DFT results

When LaAcAl2O6 (P4/mmm) (temperature: 300, grain: 20) is calculated with r²SCAN, the lattice thermal conductivity in its best direction at 300 K by the Boltzmann equation in r2SCAN is 12.36 W/(m K), the mean lattice thermal conductivity with one isotope of each element at 300 K by the Boltzmann equation in r2SCAN is 11.87 W/(m K), the share of the heat-carrying phonons' scattering that is by four-phonon collisions at 300 K by the Boltzmann equation in r2SCAN is 7 % and the free path beyond which half of the heat is carried at 300 K by the Boltzmann equation in r2SCAN is 5.9 nm.